According to HSE06 hybrid DFT, Cs₂CdS₂ (cesium cadmium sulfide) (space group Ibam) (-0.8% (010) biaxial strain) has a calculated bandgap of 3.35 eV.
According to HSE06 hybrid DFT, intermetallic MgYCuZn (space group F4̄3m) has a B0 of 64 GPa.